ωB97M-V//ωB97X-D3(BJ) gives the gas-phase dissociative ionization e⁻ + GaBr3(NCMe) → GaBr3 + MeCN⁺ + 2 e⁻ (NCMe: acetonitrile) (remark: not checked against measurements) a thermodynamic threshold energy at 0 K of 12.69 eV.
harmonic transition-state theory on RPBE//rev-vdW-DF2 predicts that the surface reaction HCN* → CH* + N* on the Si-terminated PtSi(011) surface (axes b < a < c) (remark: the surface itself rearranges; a much lower path may exist) has a log10 of the rate constant of the forward reaction in s⁻¹ at 200 °C of -10.9, a log10 of the rate constant of the forward reaction in s⁻¹ at 300 °C of -6.8, a log10 of the rate constant of the forward reaction in s⁻¹ at 400 °C of -3.9 and a base-10 logarithm of the reactive sticking coefficient at 300 °C of -17.3.
binary-encounter-Bethe (BEB) theory on Hartree-Fock orbitals with an ωB97M-V threshold predicts that gaseous GeCl4(PMe3) (name: tetrachloro(trimethylphosphine)germanium) (remark: not checked against measurements) has a peak total electron-impact ionisation cross-section of 26.6 Å² and an energy of the electron-impact ionisation cross-section maximum of 70 eV.
r2SCAN on r2SCAN+rVV10 geometries predicts that chlorine-doped 2H-MoSe2 (P63/mmc) at a doping concentration of 2.0×10²¹ cm⁻³ (6.25% of Se sites) (bulk layered crystal, periodic array of neutral dopants, at the undoped r2SCAN+rVV10 lattice, no spin-orbit coupling) (remark: not checked against measurements) has a height of the Fermi level above the conduction band bottom for rigid-band doping of the pure crystal to the same free-electron density of 0.228 eV and a Fermi-level DOS of the undoped crystal in the rigid-band approximation (RBA) at the same electron density n of 2e+22 per eV per cm³.